Calculated properties

According to r²SCAN, for its lowest face, TiTa6W5 intermetallic (Immm) has a surface energy γ of 2.89 J/m² and a work function Φ of 4.77 eV.

According to r²SCAN+rVV10, for its lowest face, SrPdGa3 intermetallic (Cmcm) has a surface energy γ of 1.11 J/m² and a work function Φ of 3.81 eV.

At the r²SCAN, for its lowest face level, Zr5NbC5 (C2/m) shows a surface energy γ of 1.58 J/m² and a work function Φ of 3.30 eV.

At the r²SCAN, for its lowest face level, AgAsTeO6 (P-31c) shows a surface energy γ of 0.40 J/m² and a surface ionization energy of 5.64 eV.

At the r²SCAN, for its lowest face level, the vanadium iridium germanide V12IrGe3 (Pmmm) shows a surface energy γ of 2.48 J/m² and a work function Φ of 3.97 eV.

According to r²SCAN, for its lowest face, Nb4NiBi2 (I4/mcm) has a surface energy γ of 0.81 J/m² and a work function Φ of 4.50 eV.

At the r²SCAN, for its lowest face level, TaW intermetallic (Cmmm) shows a surface energy γ of 2.95 J/m² and a work function Φ of 4.87 eV.

According to r²SCAN, for its lowest face, Mo2LaSi2C (P4/mmm) has a surface energy γ of 1.57 J/m² and a work function Φ of 3.44 eV.